DFT results

r²SCAN run on ZnCuY₂ (P4/mmm, no. 123) finished: shear modulus μ = 35.1 GPa, modulus of elasticity in tension = 90.2 GPa, Poisson ratio = 0.28, D_calc = 5.87 g/cm3, bulk modulus (K) = 69.3 GPa, elastic anisotropy index Aᵁ = 0.16